r2SCAN+rVV10 gives cubic ZnSe (110) with a trigonal Ag2F (10-10) overlayer (remark: this method failed a lab check: work of separation) a work of separation of 1.16 J/m².
r2SCAN+rVV10 predicts that rhombohedral AgScO2 (01-12) with a cubic RuAl (110) overlayer (remark: this method failed a lab check: work of separation) has a work of separation of 1.68 J/m².
r2SCAN+rVV10 predicts that I4/mcm Ta2Si(112) on C2/c Ta2O5(100) (remark: this method failed a lab check: work of separation) has a work of separation of 2.03 J/m².
r2SCAN+rVV10 predicts that cubic BaSnO3 (110) with an orthorhombic antiperovskite Sr3SiO (100) overlayer has a work of separation of 2.04 J/m², a shortest distance across of 2.44 Å and an interface dipole of -2.23 eV.
r2SCAN+rVV10 gives P63/mmc NbSe2(0001) on I-42d AgAlSe2(110), fit 3 (remark: this method failed a lab check: work of separation) a work of separation of 0.209 J/m².
r2SCAN+rVV10 predicts that hexagonal CaAgAs (0001) with a trigonal HfTe2 (0001) overlayer (remark: this method failed a lab check: work of separation) has a work of separation of 0.609 J/m².
r2SCAN+rVV10 predicts that chalcopyrite CuInTe2 (110) with a fcc Al (111) overlayer (remark: this method failed a lab check: work of separation) has a work of separation of 0.691 J/m².
r2SCAN+rVV10 gives 413 MAX phase AlTi4N3 (0001) with a TaN (10-10) [P-62m] overlayer a work of separation of 5.76 J/m², a shortest distance across of 2.19 Å and a contact potential of -0.320 eV.
r2SCAN+rVV10 predicts that double perovskite Ca3WO6 (010) with an orthorhombic Bi2S3 (100) overlayer has a work of separation of 0.626 J/m², a shortest distance across of 2.18 Å and an interface dipole of 0.112 eV.
r2SCAN+rVV10 gives Fm-3m Co2MnSi(111) on Pm-3m LaSn3(111) a work of separation of 2.96 J/m², a shortest distance across of 2.47 Å and a contact potential of 0.150 eV.
r2SCAN+rVV10 gives P4/mmm NbIr(101) on Pnma GeSe(100) (remark: this method failed a lab check: work of separation) a work of separation of 2.01 J/m².
r2SCAN+rVV10 gives tetragonal BaS3 (100) with an orthorhombic MoO3 (100) overlayer a work of separation of 0.346 J/m², a shortest distance across of 2.65 Å and an interface dipole of 0.892 eV.